Calculations on the surface obtained from bare rutile SnO2(110) by removing 1.6 O per nm² and incorporating 2 Br for every O lost (surface area of 1.29 nm² per cell) with rev-vdW-DF2//r2SCAN+rVV10 (remark: sensitive to the slab's thickness) yield a ΔE_vac vs. the unmodified surface (referenced to the potential deep in the slab) of 0.06 eV.
Calculations on hydroxylated α-Al2O3(1-102), with 4.1 terminal OH and 4.1 bridging OH per nm², after replacing 5.8 OH per nm² by Br (1.22 nm² cell) with r2SCAN+rVV10 (remark: a rebuilt layer, which a real surface needn't reach; the starting surface has a lower form) yield a ΔE_vac vs. the unmodified surface (referenced to the potential deep in the slab) of 2.19 eV.
Calculations on AlN(0001) with 2.0 × 10¹⁴ HCl/cm² adsorbed on an initial termination of 75% Al–OH and 25% Al–H2O (surface area of 1.00 nm² per cell) with r2SCAN+rVV10 (remark: a rebuilt layer, which a real surface needn't reach; the polar slab has an unscreened field; the starting surface has a lower form) yield a ΔE_vac vs. the unmodified surface (referenced to the potential deep in the slab) of 1.28 eV.
Calculations on β-Si3N4(10-10) with 4.5 NH2 and 4.5 NH per nm², after replacing 3.0 NH2 per nm² by F (1.32 nm² cell) with RPBE//r2SCAN+rVV10 yield a ΔE_vac vs. the unmodified surface (referenced to the potential deep in the slab) of 0.93 eV.